SiCl4* decomposition to SiCl3* + Cl* over Ni/Si-terminated NiSi(111) with 2.6 atoms/nm² of predeposited silicon, 1.16 nm² cell
functional: rev-vdW-DF2
d(Si–Cl) at the transition state for the bond being cleaved: 2.19 Å
rigid-slab imaginary frequency at the first-order saddle point, given as a positive number: 36 cm-1
net charge on the adsorbate at the saddle point (Bader partitioning): -0.39 e
change in forward activation energy on including zero-point energy: -0.03 eV

the reaction SiHCl* → SiH* + Cl* on Si-terminated tetragonal MoSi2(112)
functional: rev-vdW-DF2
d(Si–Cl) at the transition state for the bond being cleaved: 2.28 Å
rigid-slab imaginary frequency at the first-order saddle point, given as a positive number: 60 cm-1
net charge on the adsorbate at the saddle point (Bader partitioning): -0.25 e
change in forward activation energy on including zero-point energy: -0.02 eV

*SiCl2OCH(CH3)2 → *SiClOCH(CH3)2 + *Cl on C54-TiSi2(111) (Si-terminated)
functional: rev-vdW-DF2
d(Si–Cl) at the transition state for the bond being cleaved: 2.75 Å
rigid-slab imaginary frequency at the first-order saddle point, given as a positive number: 47 cm-1
net charge on the adsorbate at the saddle point (Bader partitioning): -0.72 e
change in forward activation energy on including zero-point energy: -0.02 eV

SiClCH3(a) → SiCH3(a) + Cl(a) on the Si-terminated (110) face of Mo3Si
functional: rev-vdW-DF2
d(Si–Cl) at the transition state for the bond being cleaved: 2.85 Å
rigid-slab imaginary frequency at the first-order saddle point, given as a positive number: 148 cm-1
net charge on the adsorbate at the saddle point (Bader partitioning): -0.39 e
change in forward activation energy on including zero-point energy: -0.02 eV

surface reaction SiCl2N(CH3)2* → SiClN(CH3)2* + Cl* on the Ni-terminated δ-Ni2Si(100) surface (axes b < a < c)
functional: rev-vdW-DF2
d(Si–Cl) at the transition state for the bond being cleaved: 3.23 Å
rigid-slab imaginary frequency at the first-order saddle point, given as a positive number: 42 cm-1
net charge on the adsorbate at the saddle point (Bader partitioning): -0.19 e
change in forward activation energy on including zero-point energy: -0.01 eV